Simulation summary

Formula & Symmetry & System & Theory & Result \\
\hline
hexagonal Y6GaAs2 (yttrium gallium arsenide) & P-62m & - & DFT-r2SCAN & lattice constant a 7.913 Å; lattice constant c 4.260 Å; density 5.414 g/cm³; mean distance to the nearest neighbour 3.027 Å; shortest distance between two atoms 2.952 Å \\
monoclinic AsP3 & Cm & Sn substitutional on As (SnAs), sublattice concentration 1/12 & r²SCAN+D3(BJ) & lattice constant a 10.51 Å; lattice constant b 3.367 Å; lattice constant c 5.836 Å; mean distance from the doped site to its 3 nearest neighbours 2.603 Å; change in volume per atom -2.695 % \\
tetragonal intermetallic CoPt2Ni9 & P4/mmm & Mn substitutional on Pt (MnPt), sublattice concentration 1/8 & DFT-r2SCAN & lattice constant a 3.599 Å; lattice constant c 10.60 Å; mean distance from the doped site to its 12 nearest neighbours 2.537 Å; change in volume per atom -0.292 % \\
2H-NbSe2 & P63/mmc & P substituting for Se, 1 in 36 & r²SCAN+D3(BJ) & lattice constant a 3.472 Å; lattice constant c 12.89 Å; mean distance from the doped site to its 3 nearest neighbours 2.433 Å; change in volume per atom 0.350 % \\
zinc blende magnesium telluride & - & Na substitutional on Mg (NaMg), sublattice concentration 1/16 & DFT-r2SCAN & lattice constant a 6.493 Å; mean distance from the doped site to its 4 nearest neighbours 3.000 Å; change in volume per atom 1.304 % \\
hexagonal MnBaCO3F2 & P63/m & Sr substitutional on Ba (SrBa), sublattice concentration 1/6 & DFT-r2SCAN & lattice constant a 4.899 Å; lattice constant c 9.756 Å; mean distance from the doped site to its 12 nearest neighbours 2.835 Å; change in volume per atom -1.433 % \\
AgCuHgGeS4 & I-4 & - & DFT-r2SCAN & lattice constant a 5.634 Å; lattice constant c 10.79 Å \\
VAl12 & Im-3 & Ge substituting for Al, 1 in 24 & DFT-r2SCAN & lattice constant a 7.520 Å; mean distance from the doped site to its 11 nearest neighbours 2.815 Å; change in volume per atom -0.205 % \\